DFT results

When monoclinic ruthenium palladium nickel silicide (Ru6PdNiSi4) (Pm) is calculated with MACE-MPA-0 (machine-learned potential), the ΔH_f is -0.42 eV/atom.